According to TASK, a nanosheet of Te2O3F2 (space group #2) (1-layer-thick film) has an electron affinity χ of 2.7 eV.

At the SCAN+rVV10 level, a (11-20)-oriented SnPbMgS3 surface (space group #156) (slab thickness = 4.0 Å) shows an electron affinity χ of 2.7 eV.

According to DFT (PBEsol), a (001)-oriented BeRbI3 surface (space group #12) (slab thickness = 12.0 Å) has an electron affinity χ of 1.7 eV.

According to HSE06 hybrid DFT, a (100)-oriented ordered PbSe0.75Te0.25 surface (space group #44) (slab thickness = 6.2 Å) has an electron affinity χ of 3.1 eV.